Simulation summary

Task: estimate the r2SCAN meta-GGA result for Pu2Ti2O5S2 (space group I4/mmm).
Answer: imaginary part of the interband dielectric function at 0.5 eV 14, imaginary part of the interband dielectric function at 0.75 eV 8.6, imaginary part of the interband dielectric function at 1 eV 7.5, imaginary part of the interband dielectric function at 1.25 eV 5.2, imaginary part of the interband dielectric function at 1.5 eV 2.1 and imaginary part of the interband dielectric function at 2 eV 1.7